DFT results

| crystal | system | functional | TS Sc···N distance (bond cleavage) [Å] | rigid-slab imaginary frequency at the first-order saddle point, given as a positive number [cm⁻¹] | q_Bader(ads) at the TS [e] | change in forward activation energy on including zero-point energy [eV] |
|---|---|---|---|---|---|---|
| reaction Sc(CH3NC(CH3)NCH2)(Me-amd)* → Sc(Me-amd)* + CH3NC(CH3)NCH2* on Al/Sc-terminated Al3Sc(111) | Me-amd: N,N'-dimethylacetamidinate | rev-vdW-DF2 | 3.19 | 33 | -0.90 | -0.01 |